Compound, Space group, Functional, Result
4H-SiC, P6_3mc, DFT (r2SCAN), hydrogenic donor ionization energy ED 53.8 meV; donor Bohr radius 13.4 Å; static permittivity εs in the screened Coulomb potential of a point charge 10.0
Na3TlLa4Se8, R-3m, DFT (r2SCAN), hydrogenic donor ionization energy ED 64.2 meV; donor Bohr radius 7.5 Å; hydrogenic acceptor ionization energy EA 28.6 meV; aB* of a hydrogen-like acceptor 16.1 Å; static permittivity εs in the screened Coulomb potential of a point charge 15.7
LaWN3, C2/c, DFT (LDA), hydrogenic donor ionization energy ED 92.2 meV; donor Bohr radius 4.5 Å; static permittivity εs in the screened Coulomb potential of a point charge 17.6
beta-PbO, Pbcm, r2SCAN+rVV10, hydrogenic donor ionization energy ED 5.7 meV; donor Bohr radius 40.2 Å; static permittivity εs in the screened Coulomb potential of a point charge 35.0
CdIn2SnP4, I-4, r2SCAN+rVV10, hydrogenic donor ionization energy ED 6.0 meV; donor Bohr radius 92.8 Å; static permittivity εs in the screened Coulomb potential of a point charge 13.0
TlSnF3, R3c, DFT (r2SCAN), hydrogenic donor ionization energy ED 185.0 meV; donor Bohr radius 4.0 Å; static permittivity εs in the screened Coulomb potential of a point charge 11.9
CdBeO2, I-42d, DFT (r2SCAN), hydrogenic donor ionization energy ED 44.9 meV; donor Bohr radius 14.3 Å; static permittivity εs in the screened Coulomb potential of a point charge 11.2
Lu2CdS4, Fd-3m, DFT (r2SCAN), hydrogenic donor ionization energy ED 24.9 meV; donor Bohr radius 22.4 Å; static permittivity εs in the screened Coulomb potential of a point charge 12.8